DFT (PBE) predicts that ZrZn2Al (P4/mmm) (remark: without LO-TO splitting) has an ω_max(Γ) of 307 1/cm.